r2SCAN predicts that Ta₄V₂Ni₃Si₃ [Amm2] has a density of 11.16 g/cm3, a formation energy with respect to competing phases of 53 meV/atom, a cohesive energy of the solid of 6.31 eV per atom and a DOS at the Fermi level of 0.59 per eV per atom.

PBE predicts that Y4Cu7Be2Si7 [Pmm2] has a density of 5.45 g/cm3, a cohesive energy of the solid of 4.58 eV per atom and a DOS at the Fermi level of 0.28 per eV per atom.

PBEsol predicts that Li2BaPbF6 [I4mm] has a density of 6.37 g/cm3.

r2SCAN gives AlNb₃O₆ [C2/m] a density of 6.05 g/cm3, a formation energy with respect to competing phases of 171 meV/atom, a cohesive energy of the solid of 6.57 eV per atom and a DOS at the Fermi level of 0.08 per eV per atom.

r2SCAN gives FeNiSi [P6̄2m] a density of 6.84 g/cm3, a cohesive energy of the solid of 5.01 eV per atom and a DOS at the Fermi level of 0.306 per eV per atom.

r²SCAN+U gives NaNiInF₆ [P4₂nm] a density of 4.43 g/cm3 and a formation energy with respect to competing phases of 7 meV/atom.

r2SCAN predicts that Cr₃O₄ [Immm] has a density of 5.09 g/cm3, a formation energy with respect to competing phases of 236 meV/atom, a cohesive energy of the solid of 5.20 eV per atom and a DOS at the Fermi level of 0.58 per eV per atom.

PBE gives Li₄MgSi [P6/mmm] a density of 1.39 g/cm3, a cohesive energy of the solid of 2.27 eV per atom and a DOS at the Fermi level of 0.19 per eV per atom.